Calculated properties

* IrCo₃ [I4/mmm, #139]: r²SCAN E_f 0.02 eV/atom
* Ni8Pt6Cu [P-1]: r²SCAN E_f -0.09 eV/atom
* Yb₂OS₂ [P2₁/c, #14]: r²SCAN E_f -2.53 eV/atom
* PdZr₅ [Cmmm, #65]: r²SCAN E_f -0.16 eV/atom
* NpAc₃N₄ [Pmn2₁, #31]: r²SCAN E_f -1.35 eV/atom
* CsNpAs₂O₈ [P-3, #147]: r2SCAN+U E_f -2.08 eV/atom
* AlI₂Cl [Cm, #8]: r2SCAN+rVV10 E_f -1.05 eV/atom
* SrVO3Cl [Pnma]: r²SCAN E_f -2.84 eV/atom
* Bi₂Ni₂Sr [P2₁/m, #11]: r²SCAN E_f -0.31 eV/atom
* Cu₃La₃Si [C2/m, #12]: r²SCAN E_f -0.34 eV/atom
* Au₆ScY [C2/m, #12]: r²SCAN E_f -0.67 eV/atom
* CaRu(PO4)2 [C2/m]: r²SCAN E_f -2.32 eV/atom
* Al₄PtBa [Pmma, #51]: r²SCAN E_f -0.62 eV/atom
* SrAsO₃ [Cm, #8]: r²SCAN E_f -2.20 eV/atom
* NaLiCuF4 [Imma]: r2SCAN+U E_f -2.54 eV/atom
* Pd₁₂La [I4/mmm, #139]: r²SCAN E_f -0.25 eV/atom
* C24H26N8 [P-1]: r2SCAN+rVV10 E_f 0.00 eV/atom
* Ra2UO2(PO4)2 [C2/m]: r²SCAN E_f -3.08 eV/atom
* Cd₂La₃Sb₃O₁₄ [R-3m, #166]: r²SCAN E_f -2.39 eV/atom
* Ni5Pt7 [C2]: r²SCAN E_f -0.08 eV/atom
* SrTl₂Se₂ [R-3m, #166]: r2SCAN+rVV10 E_f -1.20 eV/atom
* KCaMoCl6 [P-31c]: r2SCAN+U+rVV10 E_f -2.00 eV/atom
* Sc2Zr3Zn2 [R3m]: r²SCAN E_f -0.17 eV/atom
* CrHfSi [Pnma, #62]: r²SCAN E_f -0.60 eV/atom